First-principles data

Zr5Pt3(10-10) surface [P63/mcm], outermost layer ZrPt, subsurface Zr | r²SCAN | workfunction: 3.7 eV
Ti2Pt2GaSb(001) surface [I-42d], outermost layer 2 Pt, subsurface Ti2GaSb | r²SCAN | workfunction: 4.4 eV
PrRu2P2(001) surface [I4/mmm], outermost layer P, subsurface 2 Ru | r²SCAN | workfunction: 5.0 eV
Ta2Ge(110) surface [I4/mcm], outermost layer 2 Ta, subsurface Ta | r²SCAN | workfunction: 4.5 eV
Y3Pd4(11-20) surface [R-3], outermost layer Pd, subsurface Y | r²SCAN | workfunction: 3.8 eV
Y3Mg3RhCuZn(0001) surface [P-6], outermost layer Y3Cu, subsurface Mg3RhZn | r²SCAN | workfunction: 3.1 eV
B2 ZrPd(100) surface, outermost layer Zr, subsurface Pd | r²SCAN | workfunction: 4.1 eV
YbSn(100) surface [P4/mmm], outermost layer a half layer of Sn, subsurface Yb | r²SCAN | workfunction: 4.5 eV
NiAuIn2(0001) surface [P-3m1], outermost layer Au, subsurface In | r²SCAN | workfunction: 4.3 eV
La6FeCoIn2(001) surface [I4mm], outermost layer La4Co, subsurface Fe | r²SCAN | workfunction: 3.0 eV
antiperovskite Fe3SnC(110) surface, outermost layer 2 Fe, subsurface FeSnC | r²SCAN | workfunction: 4.0 eV
YPdGa [Pnma], (101) surface, ending in YPd over Y | r²SCAN | workfunction: 3.2 eV
TaFeCoGa(111) surface [F-43m], outermost layer Ga, subsurface Co | r²SCAN | workfunction: 4.8 eV
Zr2Co3Sn2 [R3m], (0001) surface, ending in Sn over Co | r²SCAN | workfunction: 4.7 eV
BiScS2(01-12) surface [R-3m], outermost layer S, subsurface BiSc | r²SCAN | workfunction: 4.5 eV
Pd3B(10-11) surface [P6322], outermost layer Pd, subsurface Pd and Pd | r²SCAN | workfunction: 4.5 eV
Ge2TeSe(100) surface [Pm], outermost layer Ge, subsurface Se | r2SCAN+rVV10 | workfunction: 4.0 eV
manganese(III) sulfide(10-11) surface [R-3], outermost layer a half layer of S, subsurface a half layer of Mn, a half layer of S and S | r²SCAN | workfunction: 5.9 eV
C15 GdMg2(111) surface, outermost layer a half layer of Gd, subsurface Mg | r²SCAN | workfunction: 3.3 eV
YNb2Al4 [I4/mmm], (110) surface, ending in Al over 2 Nb | r²SCAN | workfunction: 4.6 eV
Mn4GaAl3 [Pmmm], (001) surface, ending in MnGa over MnAl | r²SCAN | workfunction: 4.5 eV
ThCr2Si2-type LaPd2As2(001) surface, outermost layer a half layer of La, subsurface As | r²SCAN | workfunction: 2.5 eV
Ca2Ir2O7 [Fd-3m], (111) surface, ending in 3 O over O | r²SCAN | workfunction: 6.3 eV
Sr5Nb5O17(100) surface [Pnnm], outermost layer 3 O (out of 5 O), subsurface 2 O (out of 5 O), O, Sr, Nb, Sr3Nb3O5, Nb, Sr, O and 5 O | r²SCAN | workfunction: 3.6 eV